Simulation summary

crystal, space group, functional, remark, result
orthorhombic tin hafnium oxide SnHfO₄, "Pnc2, No. 30", TPSS, -, calculated smallest direct gap 3.219 eV
orthorhombic lanthanum yttrium aluminum oxide LaYAl₂O₆, "Imm2, No. 44", r2SCAN, doubtful, hole mass (harmonic mean over directions) 1.067 m_e